First-principles data

Q: What does DFT (r2SCAN) give for antipolar orthorhombic (Pbca) Hf0.5Zr0.5O2 with Lu on 6.25% of the cation sites and compensating vacancies on 1.56% of the O sites (clamped to the polar phase's (001) plane at -2% biaxial strain, in its own lowest orientation, one quasi-random Hf15Zr15Lu2O63 cell) (remark: not checked against measurements)?
A: The energy relative to the polar Pca21 film is -40.1 meV per formula unit.

Q: What does optB88-vdW//rev-vdW-DF2 give for C2H6* → C2H5* + H* on Rh(100) (remark: the same calculation in rev-vdW-DF2 missed its lab check)?
A: The activation barrier from the adsorbed reactant is 0.53 eV and the energy of the transition state relative to the gas-phase reactant is 0.16 eV.

Q: What does DFT (r2SCAN) give for interstitial H near the interface of Si3N4 on the polar faces of Al0.25Ga0.75N (5.7 Å into the amorphous Si3N4 from interface 2, the N face, (000-1), of Al0.25Ga0.75N against Si3N4, bonded to 1 N at charge +1, bonded to 1 Si at charge -1, Fermi level at the VBM of Al0.25Ga0.75N, against H2 molecules) (remark: one site in one model; not checked against measurements)?
A: The formation energy (charge +1) is -1.69 eV.

Q: What does DFT (r2SCAN) give for the Sn interstitial in hexagonal palladium silicide (P-62m, hexagonal)?
A: The Bader charge of Sn is 0.72 e, the magnetic moment of Sn is 0 μB, the relaxation volume is 24.8 Å³, the shortest Sn-Pd distance is 2.54 Å and the shortest Sn-Si distance is 2.92 Å.

Task: estimate the r²SCAN+rVV10//rev-vdW-DF2 result for the reaction Ir(EtCp)(CO)2* → Ir(EtCp)(CO)* + CO* on Ir(111) precovered with 5.6 NH per nm² (1.61 nm² cell) (remark: the same calculation in rev-vdW-DF2 missed its lab check on clean surfaces' barriers; the layer rearranges into a higher form than its reference, and a lower one may exist; an adsorbate's ring lies on the surface, and has nearly left its metal; the layer has a lower arrangement that the search missed; the barrier may be too high, as the path starts above the reactants' lowest state; the search may have missed a lower arrangement of the layer).
Answer: activation barrier from the adsorbed reactant 1.19 eV

Q: What does HSE06 on r²SCAN geometries give for an H atom (of a hydroxyl; nearest O at 1.007 and 1.60 Å; its O has Ga at 1.97 Å (which has 5 O), In at 2.22 Å (6 O), In at 2.36 Å (6 O)) at interstitial H (charge -1; as a hydroxyl; nearest metals Ga at 2.4 Å, In at 2.7 Å, Ga at 2.8 Å, Ga at 3.0 Å and Ga at 3.0 Å) in amorphous 3:2:1 indium-gallium-zinc oxide (remark: such values missed their lab check, which had only other elements; a learned potential made the glass; metals trap two of the electrons, and in HSE06 such forms are almost never as stable as charge +1)?
A: The quadrupole coupling C_Q of ²H is 0.176 MHz and the field-gradient asymmetry η is 0.10.

Q: What does DFT (r2SCAN) give for a Zn atom (neighbours O at 1.97, 2.00 and 2.04 Å; H at 1.67 Å; nearest metal Zn at 2.79 Å; 1.67 Å from the defect) at an O vacancy holding one H (charge +1; as H on metal; the missing O was bonded to 4 Zn; nearest metals Zn at 1.9 Å, Zn at 1.9 Å, Zn at 2.4 Å, Zn at 3.1 Å and Zn at 3.2 Å) in In-Zn-O in the amorphous phase (In:Zn at. ratio 1:2) (remark: such values missed their lab check; a learned potential made the glass)?
A: The quadrupole coupling C_Q of ⁶⁷Zn is 14.8 MHz and the field-gradient asymmetry η is 0.36.

Q: What does harmonic transition-state theory on r²SCAN+rVV10//rev-vdW-DF2 give for the reaction SiH2(CH3)2* → SiH(CH3)2* + H* on W(110) (remark: the same calculation in rev-vdW-DF2 missed its lab check on barriers; it probably has a faster way to split)?
A: The log10 of the forward rate constant in s⁻¹ (200 °C) is 12.7, the log10 of the forward rate constant in s⁻¹ (300 °C) is 12.7, the log10 of the forward rate constant in s⁻¹ (400 °C) is 12.7, the log10 of the backward rate constant in s⁻¹ (300 °C, per site at unit coverages) is 10.3 and the log10 of the reaction probability per collision from the gas (300 °C) is 0.0.

Task: estimate the hybrid DFT (HSE06) result for a N-on-O substitution next to a Ge-on-Y substitution in cubic yttria (charge +3, spin 1/2, on the Y site with 6 O at a mean 2.28 Å, about C1 symmetry, nucleus: N with 1 O at 1.35 Å, 1 Ge at 1.90 Å and 1 Y at 3.13 Å, part of the defect and with the most spin).
Answer: net p spin on the atom (in its PAW sphere) 0.473 electrons

Q: What does ωB97M-V//r²SCAN+rVV10 give for the reaction Zr(C2H5)3* + F* + C2H6(g) → Zr(C2H5)4* + HF(g) at a top Zr atom (originally bonded to 6 F) on ZrF4(-111) in the β phase (1.80 nm² cell) (remark: not checked against measurements)?
A: The reaction energy of the ligand's uptake is 2.84 eV.

Task: estimate the ωB97M-V//r²SCAN+rVV10 result for the reaction Al* + F* + HCl(g) → AlCl* + HF(g) at a top Al atom (originally bonded to 3 F and 3 O) on (0001) surface of fluorinated α-Al2O3, 10.2 F atoms/nm² (in a rebuilt form of the surface, 1.37 nm² cell) (remark: not checked against measurements; the surface has many rebuilt forms, and lower ones may exist).
Answer: reaction energy of the ligand's uptake 0.00 eV

Task: estimate the HSE06 on r²SCAN geometries result for an In atom (bonded to 5 O; 3.35 Å from the defect) at interstitial H (charge -1; as H on metal; nearest metals In at 1.9 Å, In at 2.0 Å, In at 2.8 Å, In at 3.3 Å and In at 3.6 Å) in amorphous In2O3 (remark: such values missed their lab check, which had only other elements; a learned potential made the glass; usually not the lowest form at this charge).
Answer: quadrupole coupling C_Q of ¹¹⁵In -268 MHz